{"compound": "bare TiN(100) surface relative to an amorphous Si3N4 surface with NH2 and NH densities of 4.3 and 4.3 nm⁻²", "system": "initial uptake of tricarbonyl(trimethylenemethane)ruthenium after the inhibitor butylamine (100 Pa; a layer with a one-molecule gap in each cell wherever it stays), precursor at 10 Pa", "method": "transition-state theory on r2SCAN+rVV10 (no better than guessing on published processes)", "remark": "this method missed its lab check on sticking probabilities; first steps on ideal surfaces, not a film's selectivity; one patch of a glass that a learned potential made; the limits are for a further step that takes 1 s or no time; the slab has a lower form; this approach missed its lab check on selectivity; uptake on Si3N4 is rough; uptake on TiN(100) is rough", "lower limit of log10(uptake rate on TiN(100) / uptake rate on Si3N4) at 150 °C": -16.5, "lower limit of log10(uptake rate on TiN(100) / uptake rate on Si3N4) at 250 °C": -15.0, "lower limit of log10(uptake rate on TiN(100) / uptake rate on Si3N4) at 350 °C": -11.9, "upper end of the estimated range of log10 of the TiN(100)-to-Si3N4 uptake rate ratio at 150 °C": -12.4, "upper end of the estimated range of log10 of the TiN(100)-to-Si3N4 uptake rate ratio at 250 °C": -9.2, "upper end of the estimated range of log10 of the TiN(100)-to-Si3N4 uptake rate ratio at 350 °C": -7.7}